Calculated properties

Formula; Symmetry; System; Method; Remark; Result
amorphous InGaZnO_x (In/Ga/Zn molar ratio 2/1/3); -; "O atom (bonded to 2 Ga and 1 Zn; 3.53 Å from the defect) at an O vacancy holding one H (charge -1; as H on metal; the missing O was bonded to 2 In and 2 Zn; nearest metals Zn at 1.8 Å, Zn at 1.9 Å, In at 2.4 Å, In at 3.1 Å and Zn at 3.5 Å)"; DFT (r2SCAN); "such values missed their lab check; a learned potential made the glass; the structure isn't a minimum in HSE06; it may ionize in a larger cell; metals trap two of the electrons, and in HSE06 such forms are almost never as stable as charge +1"; "¹⁷O QCC (C_Q) -4.02 MHz; electric-field-gradient (EFG) asymmetry η 0.73"
the reaction PF2* → PF* + F* on Co/Si-terminated CoSi2(110); -; -; r2SCAN+rVV10//rev-vdW-DF2; the same calculation in rev-vdW-DF2 missed its lab check; intrinsic activation energy of the surface step, from the adsorbed reactant 0.73 eV
SnSe2 monolayer supported on a polar α-In2Se3-like Al2Se3 monolayer; -; 1×1 SnSe2 on the tetrahedral side of a 1×1 polar layer strained to match, P toward SnSe2; optB86b-vdW; "not checked against measurements; rough, as the gap is nearly or fully closed"; "absolute VBM position (referenced to the vacuum above) -5.383 eV; vacuum-aligned CBM (top-side vacuum reference) -5.380 eV"
EtSH adsorbed on α-cristobalite SiO2(101) with 4.9 Cl per nm²; -; molecular adsorbate, areal density 0.61 nm⁻²; r2SCAN+rVV10; -; "net Bader charge of the adsorbate 0.00 e; vacuum energy level shift on adsorption 0.11 eV"
am-In2O3; -; "O atom (neighbours In at 2.04 Å (which has 4 O), In at 2.10 Å (5 O), In at 2.10 Å (6 O); 2.86 Å from the defect) at an O vacancy holding one H (charge +1; as H on metal; the missing O was bonded to 4 In; nearest metals In at 2.0 Å, In at 2.3 Å, In at 2.4 Å, In at 2.8 Å and In at 4.0 Å)"; r2SCAN ΔSCF; "not checked against measurements; a learned potential made the glass; without the cell's charged background, about 0.2 eV higher per unit of positive charge"; oxygen 1s core-level binding energy minus its mean value in the film without defects -0.04 eV
Ga-Zn-O in the amorphous phase (Ga:Zn at. ratio 1:2); -; "O atom (neighbours Ga at 1.89 Å (which has 3 O), Ga at 1.89 Å (5 O), Zn at 1.96 Å (4 O); 3.18 Å from the defect) at an O vacancy (charge 0; the missing O was bonded to 2 Ga and 1 Zn; nearest metals Zn at 1.5 Å, Ga at 1.9 Å, Ga at 2.4 Å, Ga at 2.9 Å and Zn at 3.2 Å), broadened by 1 eV, energy scale aligned to the experimental peak of ZnO"; LAK with a full core hole on r2SCAN geometries; "such values missed their lab check; a learned potential made the glass; includes a lasting rearrangement of the glass"; "E_onset (O K-edge, σ = 0.25 Mb) 532.10 eV; center of gravity of the O K-edge absorption from 528 to 548 eV 538.67 eV; oxygen K-edge absorption peak energy (1st of 3 peaks) 534.7 eV; absorption peak position E_peak at the O K edge (peak 2 of 3) 536.9 eV; O K-edge XAS peak energy E_peak (3rd of 3) 544.0 eV"
CH3OH* on N(CH3)2-precovered Mo(110), 4.5 N(CH3)2 nm⁻²; -; A = 1.12 nm²; optB88-vdW//rev-vdW-DF2; the same calculation in rev-vdW-DF2 missed its lab check on clean surfaces; adsorption energy ΔE_ads (exothermic negative) -0.38 eV
gas-phase dissociative electron attachment e⁻ + ScEt3 → ScEt2 + C2H5⁻; -; -; r2SCAN-D4//ωB97X-D3(BJ); not checked against measurements; thermochemical threshold at 0 K 3.19 eV
hydroxylated β-Ga2O3(010) (5.8 terminal OH/nm², 5.8 bridging OH/nm²); -; "Ga atom (in CH3Ga; bonded to C, and to 4 O of the surface) of the adsorbed product of the step O-H* + O-GaMe2* → (O)2GaMe* + CH4 (earlier: GaMe3 binds at O-H and loses Me as CH4), adsorbed at an areal density of 0.73/nm²"; r2SCAN+rVV10; the product may have lower forms; "gallium–carbon bond length 1.95 Å; minimum Ga–O bond distance to the substrate 1.96 Å; longest Ga–O(surf) bond length 2.02 Å; Δz above the uppermost heavy atom of the adsorbate-free surface -0.3 Å"
amorphous InGaZnO_x (In/Ga/Zn molar ratio 1/4/1); -; O atom (neighbours Ga at 1.84 Å (which has 4 O), Zn at 2.03 Å (4 O), In at 2.07 Å (5 O)), defect-free, melt-quenched sample 6, broadened by 1 eV, energy scale aligned to the experimental peak of ZnO; r2SCAN with half a core hole; "such values missed their lab check; a learned potential made the glass"; "E_onset (O K-edge, σ = 0.25 Mb) 531.68 eV; center of gravity of the O K-edge absorption from 528 to 548 eV 538.77 eV; oxygen K-edge absorption peak energy (1st of 3 peaks) 533.7 eV; absorption peak position E_peak at the O K edge (peak 2 of 3) 536.9 eV; O K-edge XAS peak energy E_peak (3rd of 3) 538.8 eV"
TiN/o-ZrO2/TiN stack in short circuit ((001)-oriented Pca2_1 film, Ti-terminated (111) electrodes); -; 8 cation planes thick, rock-salt TiN strained to fit the film, abrupt single-domain model, polarization counted from cubic fluorite, with 1/2 O removed and 1/2 N added for each outermost cation at its top interface, at the bottom electrode; PBEsol with a finer k-mesh on r2SCAN+rVV10 geometries; "the same calculation in r2SCAN+rVV10 missed its lab check; a band edge is near the Fermi level in r2SCAN+rVV10, so carriers may spill into the film; electrons in the film probably pin an interface's barrier; includes any change in the interface's bonding"; n-type SBH difference between polarization states (away from minus toward the electrode) 0.49 eV
gas-phase reaction CH3CH2NCH2 → CH2NCH2 + CH3; -; -; ωB97M-V//PBE0-D3(BJ); not checked against measurements; heat of reaction, ΔH, at 298 K 324.9 kJ/mol
GaSb (F-43m) with Se replacing 3.12% of the Sb atoms (5.5×10²⁰ cm⁻³); -; without spin-orbit coupling, r2SCAN+rVV10 cell size and shape kept as before doping, periodically spaced neutral dopants; DFT (r2SCAN); the same calculation in HSE06 missed its lab check; calculated ΔE_g on doping (host-like band edges) -0.066 eV
P substituting for Al at the coincidence interface of Al-terminated θ-CuAl2(001) with N-terminated WC-type TaN(0001); -; most stable site, one solute atom per 1.08 nm², matched at 3:15 surface cells, rotated by 15°, TaN strained by 0.1% and -3.7%; DFT (r2SCAN); an idealized interface, with no sites tried inside the TaN; "smallest P-Al spacing around the P solute 2.33 Å; smallest P-Cu spacing around the P solute 2.35 Å; Bader charge of the P solute -1.41 e; P solute Voronoi volume 13.4 Å³"
fluorinated anatase TiO2 (101) with 5.2 terminal F per nm² plus 5.2 bridging F per nm²; -; N atom (bonded to 2 C, and to Ti of the surface) of intact adsorbed pyridine, adsorbed at an areal density of 0.86/nm²; HSE06 ΔSCF on r2SCAN+rVV10 geometries; not checked against measurements; N 1s core-level shift vs. N bonded to 2 C in gas-phase pyridine 1.61 eV
low-density a-InGaZnO4 (ρ = 5.24 g/cm³); -; "In atom (neighbours O at 2.06, 2.07, 2.17, 2.18, 2.32 and 2.42 Å; nearest metal Zn at 2.97 Å; 7.2 Å from the defect) at an O vacancy holding one H (charge 0; as H on metal; the missing O was bonded to 2 Ga and 1 Zn; nearest metals Ga at 1.7 Å, Zn at 2.0 Å, Ga at 2.3 Å, Zn at 3.0 Å and Zn at 3.4 Å)"; HSE06 on r2SCAN geometries; "not checked against measurements; a learned potential made the glass; it may ionize in a larger cell; this method's Ga and In couplings were 30 to 70% too small in two measured radicals; the isotropic part lacks core polarization; this form is never the stable one in HSE06"; "a_iso(¹¹⁵In) 67.1 MHz; smallest-magnitude eigenvalue of the In-115 hyperfine matrix 65.0 MHz; intermediate-magnitude principal value of the ¹¹⁵In hyperfine tensor 65.3 MHz; ¹¹⁵In hyperfine interaction along the principal axis of strongest coupling 71.0 MHz"
alpha-Al2O3; R-3c; interstitial Cu, net spin 1 μB at charge 0 and 0 μB at charge -1, in a metastable form at charge 0; hybrid DFT (HSE06); "one charge is never the lowest (negative U); one vibration describes it poorly; such barriers missed their lab check, and real ones can be far lower"; "height of the crossing point above the initial-state minimum in the configuration coordinate diagram, electron capture at q = 0 0.04 eV; ΔE_b for e⁻ capture (Marcus), initial charge state 0 0.04 eV; hole capture barrier from Marcus theory (initial charge state -1) 2.44 eV"
tantalum nitride (TaN); P-6m2; substitutional gallium impurity at the tantalum site; DFT (r2SCAN); not checked against measurements; defect formation energy of dissolved Ga, chemical potentials fixed by bulk Ga and bulk Ta 4.29 eV
the reaction Ni(tmeda)Cl2* → Ni(CH3N(CH2)CH2CH2N(CH3)CH3)Cl2* + H* on Ni/Si-terminated NiSi(111) precovered with 2.6 H per nm²; -; 1.54 nm² cell, tmeda: tetramethylethylenediamine; optB88-vdW//rev-vdW-DF2; "the same calculation in rev-vdW-DF2 missed its lab check on clean surfaces' barriers; an adsorbed state may be short-lived; only an estimate, as no saddle converged"; intrinsic activation energy of the surface step, from the adsorbed reactant 2.42 eV
otherwise H-passivated Si(001)-(2×1) surface; -; "band of the Si-H stretch of SiH bonded to Cl and two Si (one mode per cell) at the reacting site before the step Cl* + H* → HCl(g) (with both atoms from the first of two neighbouring top atoms that aren't dimerised (SiH-Cl and SiH-H); each site atom also has an outer H), simulation cell of 2.4 nm²"; r2SCAN+rVV10; not checked against measurements; IR intensity per cell from the dynamic dipole normal to the surface 0.3 km/mol
Pca2₁ Hf0.25Zr0.75O2 with 6.25% Mg on cation sites, compensated by vacancies on 3.12% of O sites; -; fully relaxed, one Zr23Hf7Mg2O62 special quasirandom structure (SQS), single-domain, x_1 along the long axis and x_3 along P, with P referenced to fluorite; DFT (LDA); not checked against measurements; "elastic modulus C44 71 GPa; elastic modulus C55 76 GPa; elastic modulus C66 101 GPa"
short-circuited IrO2(101)/wz-AlN(0001)/IrO2(101) heterostructure with each electrode terminated by its O plane; -; 8 cation planes thick, rutile IrO2 strained to fit the film, single domain, polarized from bottom to top, with one N vacancy in the outermost layer at the top interface, one per 50 Å², neutral cell, planes counted from the interface that the polarization points away from; r2SCAN+rVV10; "not checked against measurements; an electrode reconstructed"; "shift of the local bands in cation layer 1 caused by the defect, measured from the Fermi energy 0.01 eV; shift of the local bands in cation layer 2 caused by the defect, measured from the Fermi energy 0.03 eV; shift of the local bands in cation layer 3 caused by the defect, measured from the Fermi energy 0.04 eV; shift of the local bands in cation layer 4 caused by the defect, measured from the Fermi energy 0.05 eV; shift of the local bands in cation layer 5 caused by the defect, measured from the Fermi energy 0.05 eV; shift of the local bands in cation layer 6 caused by the defect, measured from the Fermi energy 0.06 eV"
[SiO2(C6H5O3)(OH)]²⁻ dissolved in water; -; "tetrahedral, singlet, ligand bound by 1 phenolic O; ligand, in any protonation state: maltolate"; ωB97M-V/SMD//B3LYP-D4 with 12 explicit outer waters; a structure keeps a stray imaginary mode; sum of IAO charges on the outer-shell water molecules -0.70 e
bare Ta(110) surface; -; "C atom (in C6H18N3Ti; bonded to 3 H and N; C-N 1.47 Å; one of 5 alike) of the adsorbed product of the step Ti(NMe2)4 → Ti(NMe2)3* + NMe2*, adsorbed at an areal density of 0.81/nm²"; r2SCAN+rVV10; the product may have lower forms; "minimum C–H bond length 1.09 Å; longest C-H bond distance 1.10 Å; Δz above the uppermost heavy atom of the adsorbate-free surface 3.2 Å"